First-principles data

Ge3Sb4 (space group P31c) by DFT-PBEsol -> enthalpy of formation 0.20 eV/atom